{"compound": "SiGe:Al (F-43m, N_Al = 7.3×10²⁰ cm⁻³, 3.12% of Si sites)", "system": "non-SOC calculation, ordered alloy host at its undoped r2SCAN lattice constants, periodic neutral impurity array", "method": "LAK on r2SCAN geometries", "remark": "not checked against measurements", "shift of the valence band edge on doping (aligned at the host's cores) [eV]": 0.109, "spectral weight kept by the valence band edge [%]": 96, "share of the valence band edge on Al [%]": 2.2, "shift of the conduction band edge on doping (aligned at the host's cores) [eV]": 0.054, "spectral weight kept by the conduction band edge [%]": 99, "share of the conduction band edge on Al [%]": 0.6}
{"compound": "SiGe (space group F-43m) doped with Ga to 1.5×10²¹ cm⁻³ (6.25% substitution of Si)", "system": "non-SOC calculation, ordered alloy host at its undoped r2SCAN lattice constants, periodic neutral impurity array", "method": "TASK on r2SCAN geometries", "remark": "not checked against measurements", "shift of the valence band edge on doping (aligned at the host's cores) [eV]": 0.208, "spectral weight kept by the valence band edge [%]": 95, "share of the valence band edge on Ga [%]": 5.4, "shift of the conduction band edge on doping (aligned at the host's cores) [eV]": 0.121, "spectral weight kept by the conduction band edge [%]": 98, "share of the conduction band edge on Ga [%]": 2.3}
{"compound": "niobium-doped 2H-MoSe₂ (P63/mmc) at a doping concentration of 2.0×10²¹ cm⁻³ (12.5% of Mo sites)", "system": "bulk layered structure, periodically repeated neutral impurities, r2SCAN+rVV10 lattice of the pure host, spin-orbit coupling not included", "method": "LAK on r2SCAN+rVV10 geometries", "remark": "not checked against measurements", "shift of the valence band edge on doping (aligned at the host's cores) [eV]": 0.188, "spectral weight kept by the valence band edge [%]": 92, "share of the valence band edge on Nb [%]": 9.5, "spin splitting of the valence band edge (minority minus majority) [eV]": 0.060, "shift of the conduction band edge on doping (aligned at the host's cores) [eV]": 0.095, "spectral weight kept by the conduction band edge [%]": 93}
{"compound": "GaAs:C (F-43m, N_C = 8.1×10²⁰ cm⁻³, 3.7% of Ga sites)", "system": "non-SOC calculation, ordered array of neutral impurities, host at its undoped r2SCAN lattice constants", "method": "r2SCAN meta-GGA", "remark": "not checked against measurements", "shift of the valence band edge on doping (aligned at the host's cores) [eV]": -0.025, "spectral weight kept by the valence band edge [%]": 97, "share of the valence band edge on C [%]": 0.4}